Calculated properties

DFT-LDA gives rhombohedral Sc4Zr2TiO12 (R-3) a hole effective mass (harmonic mean over directions) of 1.161 m_0.

r²SCAN+D3(BJ) gives a sheet of WMoS2Se2 (Cm) (3 layers) a hole effective mass (harmonic mean over directions) of 0.928 m_0.